DFT results

When GeH4 [P21/c] is calculated with r²SCAN+D4, the atomic volume is 13.3 Å^3/atom.